[HSE06] Mn5Ge [R32, #155] (remark: not the ground state): electronic DOS in a window of about ±0.2 eV centered on the Fermi energy = 0.508 states/eV per atom, spin polarization ratio near the Fermi energy = -50.85 %, max. atomic spin moment m_s = 4.198 μ_B
[LAK] FeAlCa6O2 [Fm-3m, #225]: electronic DOS in a window of about ±0.2 eV centered on the Fermi energy = 1.166 states/eV per atom, spin polarization ratio near the Fermi energy = -56.25 %, max. atomic spin moment m_s = 3.077 μ_B